Calculated properties

## elementary step cyclo[C(C(C)(CH))CCC(CH<sub>3</sub>)(O)CHCH]* + O* -> cyclo[C(C(C)<sub>2</sub>)CCC(CH<sub>3</sub>)(O)CHCH]* + OH* on the Ru(10-11) surface
rev-vdW-DF2 results
remark: this method missed its lab check
activation barrier from reactants adsorbed at infinite separation: 1.90 eV

## step in which adsorbed Al(CH<sub>3</sub>)<sub>3</sub> and adsorbed CuCl react to give adsorbed Al(CH<sub>3</sub>)<sub>3</sub>Cl and adsorbed Cu on Al-terminated θ-CuAl<sub>2</sub>(001)
rev-vdW-DF2 results
remark: this method missed its lab check
activation barrier from reactants adsorbed at infinite separation: 0.39 eV

## the reaction CH2CC* + O* → CHCC* + OH* on Ni(111)
r²SCAN+rVV10//rev-vdW-DF2 results
remark: the same calculation in rev-vdW-DF2 missed its lab check
activation barrier from reactants adsorbed at infinite separation: 1.28 eV

## reaction MoCp2* + O* → Mo(Cp)* + cyclo[CH(O)CHCHCHCH]* on Mo(111)
r²SCAN+rVV10//rev-vdW-DF2 results
remark: the same calculation in rev-vdW-DF2 missed its lab check; only an estimate, as no saddle converged
activation barrier from reactants adsorbed at infinite separation: 2.26 eV

## reaction NH<sub>3</sub>* + F* → NH<sub>2</sub>* + HF* on Al-terminated Al<sub>3</sub>Ti(110)
r²SCAN+rVV10//rev-vdW-DF2 results
remark: the same calculation in rev-vdW-DF2 missed its lab check; a lower minimum lies just before the saddle
activation barrier from reactants adsorbed at infinite separation: 1.59 eV

## surface reaction TiBr<sub>2</sub>* + H* ⟶ TiBr* + HBr* on the N/Ti-terminated TiN(100) slab
optB88-vdW//rev-vdW-DF2 results
remark: the same calculation in rev-vdW-DF2 missed its lab check; freeing the products takes more than this barrier; probably too high; only an estimate, as no saddle converged; a reactant or product has no intact minimum
activation barrier from reactants adsorbed at infinite separation: 2.65 eV

## surface step Al(CH3)2Cl* + RuF5* → Al(CH3)2ClF* + RuF4* on the aluminum-terminated (100) face of RuAl
r²SCAN+rVV10//rev-vdW-DF2 results
remark: the same calculation in rev-vdW-DF2 missed its lab check
activation barrier from reactants adsorbed at infinite separation: 0.53 eV

## acac* + CH<sub>3</sub>CH<sub>2</sub>OH* → Hacac* + CH<sub>3</sub>CH<sub>2</sub>O* on Rh(111), Hacac: acetylacetone (enol), acac: acetylacetonate
RPBE//rev-vdW-DF2 results
remark: a lower minimum lies just before the saddle
activation barrier from reactants adsorbed at infinite separation: 0.30 eV

## Si<sub>2</sub>H<sub>6</sub>(ad) + F(ad) → SiH<sub>3</sub>SiH<sub>2</sub>(ad) + HF(ad) on PtSi(011) (Si termination, b < a < c)
r²SCAN+rVV10//rev-vdW-DF2 results
remark: the same calculation in rev-vdW-DF2 missed its lab check; only an estimate, as no saddle converged
activation barrier from reactants adsorbed at infinite separation: 1.07 eV

## the reaction W(Cp)* + O* → W(cyclo[CCHCHCHCH])* + OH* on W(110)
optB88-vdW//rev-vdW-DF2 results
remark: the same calculation in rev-vdW-DF2 missed its lab check
activation barrier from reactants adsorbed at infinite separation: 1.53 eV

## the reaction SiH4* + Br* → SiH3* + HBr* on Si-terminated tetragonal WSi2(112)
r²SCAN+rVV10//rev-vdW-DF2 results
remark: the same calculation in rev-vdW-DF2 missed its lab check
activation barrier from reactants adsorbed at infinite separation: 1.38 eV

## the reaction NH3* + Br* → NH2* + HBr* on Si-terminated ZrSi2(021) (axes c < a < b)
rev-vdW-DF2 results
remark: this method missed its lab check
activation barrier from reactants adsorbed at infinite separation: 1.34 eV